Simulation summary

[DFT-LDA] LiCu2AgZrSe4 (P-42m, No. 111) (remark: doubtful: it includes the strain energy of another functional's geometry): ΔE_mix vs. P-43m LiAg3ZrSe4 and P-43m LiCu3ZrSe4 = -13.83 meV atom⁻¹